Aurivillius-phase SrBi2Ta2O9 (space group Cmc21), interstitial Pt, in the growth that favours it most, with chemical potentials relative to the elements of 0 eV for Pt by r2SCAN with HSE06 band edges (remark: a lower state may be missing; an unsure finite-size correction; not checked against measurements) -> formation energy (charge +5, Fermi level at VBM) -5.50 eV
orthorhombic antimony selenide (space group Pnma, no. 62), bismuth substituting for selenium (Bi_{Se}), substituting at Wyckoff site 4c with 3 Sb around it at a mean 2.87 Å, best-case growth environment for doping, Bi at -0.37 eV and Se at -0.48 eV versus their elemental reservoirs by r2SCAN+rVV10 with HSE06 band edges (remark: a lower state may be missing; not checked against measurements) -> formation energy (charge +1, Fermi level at VBM) 0.40 eV, formation energy (charge 0, Fermi level at VBM) 1.31 eV, E_form (E_F at midgap) 1.10 eV